Simulation summary

Calculations on non-crystalline Si₃₂As₂₄Se₄₄ (at.%) with r2SCAN+rVV10 (remark: a learned potential made the glass; this method failed its lab check; its conductivities tend to be low) yield a Allen-Feldman thermal conductivity at 300 K of 0.164 W/(m K) and a thermal diffusivity at 300 K of 0.129 mm²/s. Calculations on non-crystalline (HfO₂)₀.₅₇₁(SiO₂)₀.₂₅₄(La₂O₃)₀.₀₅₈(TiO₂)₀.₁₁₆ with r2SCAN+rVV10 (remark: a learned potential made the glass; this method failed its lab check; its conductivities tend to be low) yield a Allen-Feldman thermal conductivity at 300 K of 0.668 W/(m K) and a thermal diffusivity at 300 K of 0.294 mm²/s. Calculations on non-crystalline B₅₅N₂₃H₂₂ (mass density 2.413 g cm⁻³) with r2SCAN+rVV10 (remark: a learned potential made the glass; this method failed its lab check; its conductivities tend to be low) yield a Allen-Feldman thermal conductivity at 300 K of 1.61 W/(m K) and a thermal diffusivity at 300 K of 0.672 mm²/s. Calculations on amorphous Si89Ge11 oxide with r2SCAN+rVV10 (remark: a learned potential made the glass; this method failed its lab check; its conductivities tend to be low) yield a Allen-Feldman thermal conductivity at 300 K of 0.860 W/(m K) and a thermal diffusivity at 300 K of 0.521 mm²/s. Calculations on non-crystalline La₀.₈₈Si₀.₁₂O₁.₁₇N₀.₂₆ with r2SCAN+rVV10 (remark: a learned potential made the glass; this method failed its lab check; its conductivities tend to be low) yield a Allen-Feldman thermal conductivity at 300 K of 0.689 W/(m K) and a thermal diffusivity at 300 K of 0.343 mm²/s. Calculations on amorphous Ta69Si21Pb10 oxide with r2SCAN+rVV10 (remark: a learned potential made the glass; this method failed its lab check; its conductivities tend to be low) yield a Allen-Feldman thermal conductivity at 300 K of 0.576 W/(m K) and a thermal diffusivity at 300 K of 0.285 mm²/s. With r2SCAN+rVV10, we obtain for non-crystalline As₁₈Sb₂₄Se₅₈ (at.%) (remark: a learned potential made the glass; this method failed its lab check; its conductivities tend to be low) a Allen-Feldman thermal conductivity at 300 K of 0.157 W/(m K) and a thermal diffusivity at 300 K of 0.119 mm²/s. Calculations on non-crystalline Si₀.₆₁La₀.₃₉O₁.₃₁N₀.₃₃ with r2SCAN+rVV10 (remark: a learned potential made the glass; this method failed its lab check; its conductivities tend to be low) yield a Allen-Feldman thermal conductivity at 300 K of 0.657 W/(m K) and a thermal diffusivity at 300 K of 0.331 mm²/s.